First-principles data

crystal  case  theory  remark  In 3d chemical shift in binding energy, referenced to the average of all In sites in the defect-free film [eV]
low-density non-crystalline InGaZnO4 (mass density 5.24 g/cm³)  In atom (with a share of the trapped electrons; neighbours O at 2.09, 2.17, 2.23 and 2.46 Å; nearest metal In at 2.96 Å; 2.99 Å from the defect) at interstitial H (charge -1; as a hydroxyl; nearest metals Ga at 2.5 Å, In at 2.6 Å, Zn at 2.8 Å, In at 3.0 Å and In at 3.1 Å)  r2SCAN ΔSCF  not checked against measurements; a learned potential made the glass; metals trap two of the electrons, and in HSE06 such forms are almost never as stable as charge +1; without the cell's charged background, about 0.2 eV higher per unit of positive charge  -0.08